RbCuCl3 (I4/mmm), (100) surface, 10.2 Å film
functional: MACE-MPA-0 (machine-learned potential)
surface formation energy: 0.08 J m-2